- W15InB16 in C2, (331) surface: DFT-r2SCAN γ_surf 2.2 J/m2
- Tb2PtZn in P21/m, (20-1) surface: DFT-r2SCAN γ_surf 1.1 J/m2
- Sc₄P₃Te(0001) slab in R3̄m, no. 166: DFT-r2SCAN γ_surf 0.9 J/m2
- VCr(221) slab in Pm3̄m, no. 221, no spin: DFT-PBEsol γ_surf 3.5 J/m2
- In₃₂P₃₁F(221) slab in P4̄3m, no. 215: r²SCAN+rVV10 (remark: may be polar) γ_surf 1.0 J/m2
- SrMg₃Zn₁₂S₁₆(110) slab in I4̄3m, no. 217: DFT-r2SCAN γ_surf 0.5 J/m2
- MoNiP₂(101̄4) slab in P6₃/mmc, no. 194, no spin: DFT-r2SCAN γ_surf 1.6 J/m2
- Sr₄GeN₄(021) slab in C2/c, no. 15: DFT-r2SCAN γ_surf 0.7 J/m2
- CuAlTeSe(110) slab in Cc, no. 9: DFT-r2SCAN γ_surf 0.4 J/m2
- TlCdCl3 in Pnma, (314) surface: r²SCAN+rVV10 γ_surf 0.3 J/m2
- TiTeSe(0001) slab in P3m1, no. 156: r²SCAN+rVV10 γ_surf 0.2 J/m2
- CuHg2AlS4 in I-4, (110) surface: r²SCAN+rVV10 (remark: perhaps lowered by a distortion) γ_surf 0.7 J/m2
- TbNi₂Si₂(103) slab in I4/mmm, no. 139, no spin: DFT-r2SCAN γ_surf 1.6 J/m2
- Nb₃Si(110) slab in I4̄, no. 82: DFT-r2SCAN γ_surf 2.3 J/m2
- Ta₄FeCu(110) slab in P4/mcc, no. 124: DFT-r2SCAN γ_surf 2.9 J/m2
- HfNbGe(101) slab in Pnma, no. 62: DFT-r2SCAN γ_surf 2.2 J/m2